crystal; symmetry; theory; magnetic moment [μB/atom]
Ca5Cu2S4; R-3m; r2SCAN; 0.0